- gaseous TiH3(SH), name: trihydrido(sulfanyl)titanium: binary-encounter-Bethe (BEB) theory on G0W0 levels//ωB97X-D3(BJ) (remark: not checked against measurements) peak total electron-impact ionization cross section 9.48 Å², electron energy at the peak of the ionization cross section 65 eV
- elementary step Si(CH<sub>3</sub>)<sub>3</sub>(OC(CH<sub>3</sub>)(CHC(CH<sub>3</sub>)(O)))* → Si(CH<sub>3</sub>)<sub>3</sub>* + acac* over Ni(111), acac: acetylacetonate: harmonic transition-state theory on RPBE//rev-vdW-DF2 log10 of the backward rate constant in s⁻¹ (300 °C, per site at unit coverages) 1.1, log10 of the reaction probability per collision from the gas (300 °C) -27.1
- TiB2 in P6/mmm, In migration by the vacancy mechanism, on Ti's site, paired with a vacancy of Ti: PBEsol on r2SCAN geometries (remark: the same calculation in r2SCAN missed its lab check; may not be converged with the cell's size) activation energy of diffusion at a fixed vacancy concentration 5.56 eV
- TaB2 in P6/mmm, Zn migration by the vacancy mechanism, on Ta's site, paired with a vacancy of Ta: optB86b-vdW on r2SCAN geometries (remark: not checked against measurements; an upper bound; activation energies built on it missed their lab check) migration barrier (within the (001) plane) 5.23 eV, upper bound on the migration barrier (in all three dimensions) 7.56 eV, top of the highest hop in which the guest moves (above the lowest guest-vacancy pair) 0.06 eV
- the fourth intermediate in the aqueous cleavage of the Si-O bond of SiF3-OSiH3 (a cluster model of SiO2) by OH⁻, 6 further explicit waters, etchant at 1 mol/L, associative path; at this point: adduct: B3LYP-D4/C-PCM Si-O distance (bond to the leaving group) 1.975 Å
- unpassivated (110) face of rutile-structured TiO<sub>2</sub>, ordered monolayer of the phosphonic acid C2H7O3P (R-PO(OH)2 → RPO3H* + H*, R = ethyl, H* on a surface anion), molecular coverage 3.49 nm⁻², 2 per periodic cell: BEEF-vdW on rev-vdW-DF2 geometries (remark: not checked against measurements; sensitive to the slab's thickness; protons moved, so the layer isn't quite the equation's product) reaction energy per molecule (from the uncoated surface and the gas, negative if favourable) -1.78 eV
- Zn2SnO4 in P4122, Pt on Sn's site: r2SCAN distance from the Pt atom to its nearest neighbour, O (charge +1) 1.98 Å, displacement of the Pt atom from the lattice site (charge +1) 0.06 Å, distance from the Pt atom to its nearest neighbour, O (charge 0) 2.02 Å, displacement of the Pt atom from the lattice site (charge 0) 0.06 Å
- aqueous conversion of [ReO3(C6H5O2)(H2O)] (distorted octahedral, singlet, ligand bound by 1 phenolic O and 1 phenolic OH, protonated at coordinated phenolic O) to [ReO2(C6H4O2)(OH)(H2O)] (octahedral, singlet, ligand bound by 2 phenolic O), balanced by liquid water; ligand, in any protonation state: catecholate: ωB97M-V/SMD//B3LYP-D4 with no outer waters (remark: not checked against measurements) standard Gibbs energy change at 25 °C 5.6 kJ/mol